Simulation summary

Formula	Space group	Case	Theory	Remark	Result
Al$_{3}$In$_{5}$Sb$_{8}$	#38	antimony-site tin (site 4 of 6), 1 in every 16 substituted	r2SCAN+D3(BJ)	doubtful: it includes the strain energy of another functional's geometry	substitution energy 1.01 eV
Cd3SSeTe	Cc, #9	Br substitutional on Te, site fraction 1/6	r²SCAN	-	substitution energy 0.32 eV
Nb$_{4}$Ta$_{2}$CN$_{5}$	#187	neutral antisite niobium on the tantalum sublattice, 48-atom host supercell	PBEsol	-	density of states within about 0.4 eV of the Fermi level 0.293 states/eV per atom
Nb$_{2}$Ti$_{4}$CN$_{5}$	#12	-	PBEsol	-	bulk modulus 306 GPa